Zn2SeTe [R3m]; PET-MAD-S 1.6 (machine-learned potential); cell volume per atom: 25.6 Å³ per atom
LuMo5 [P4/mmm], +1% uniaxial strain along [100]; PET-OMAD-S (machine-learned potential); cell volume per atom: 16.6 Å³ per atom
TeAsBr [P3m1, #156]; r²SCAN+D3(BJ); cell volume per atom: 28.7 Å³ per atom
TaV2W3 [Amm2, #38]; DFT (LDA); cell volume per atom: 14.8 Å³ per atom
CrB-type YCo [Cmcm, #63]; r²SCAN+SOC; cell volume per atom: 20.1 Å³ per atom
Nb3Cu2 [I4/mmm, #139], at 4 GPa; DFT-PBEsol; cell volume per atom: 15.0 Å³ per atom
Cs2GeS3 [C2/m]; optB88-vdW; cell volume per atom: 34.0 Å³ per atom
Y2SiMoO8 [I-4, #82], -1.2% biaxial strain in the (001) plane; r²SCAN+D3(BJ)-ATM; cell volume per atom: 11.4 Å³ per atom
Th4N4BrCl3 [I4mm]; vdW-DF-cx; cell volume per atom: 19.4 Å³ per atom
CdY3N [Pmmm, #47]; DFT (LDA); cell volume per atom: 21.0 Å³ per atom
ZrV2C [Cmcm, #63]; HISS+SOC; cell volume per atom: 12.6 Å³ per atom
Rb3AgBr2 [I4/mmm, #139]; DFT (r2SCAN); cell volume per atom: 43.3 Å³ per atom